First-principles data

Crystal	Symmetry	Case	Theory	Remark	Result
LuScMn2Fe2C4	C2	-	GGA-PBEsol	-	atomic volume 10.5 Å³/atom
VW2CN2	P-6m2	-	r2SCAN+SOC	-	near-Fermi-level density of states (DOS, window half-width ≈ 0.4 eV) 0.336 states/eV per atom
RbTlI2	R-3m	(10-10) surface, 5.8 Å film	N12-SX	doubtful: a label or description may not fit the structure that was computed	ionization energy 5.72 eV
La7In	Fm-3m	Pb substituting for In, 1 in 4	LDA	doubtful: it includes the strain energy of another functional's geometry	substitutional energy -0.26 eV
Y2Ni3B6	Cmmm	-	GGA-PBEsol	-	near-Fermi-level density of states (DOS, window half-width ≈ 0.4 eV) 0.375 states/eV per atom
Mn4AlGe	Pmc21	neutral Mn antisite on the Al site, 24-site supercell	optB86b-vdW	-	near-Fermi-level density of states (DOS, window half-width ≈ 0.4 eV) 1.168 states/eV per atom; spin polarization ratio near the Fermi energy -3.84 %; total spin moment per cell 41.73 μB; highest spin magnetic moment among all atomic sites 2.621 μB
RhTaO4	P2/c	(001) surface, 5.1 Å film	GW (G₀W₀@r2SCAN)	-	calculated energy band gap 1.97 eV
IrRhCuSi	F-43m	neutral Rh antisite on the Si site, 32-site supercell	r²SCAN	-	near-Fermi-level density of states (DOS, window half-width ≈ 0.4 eV) 0.555 states/eV per atom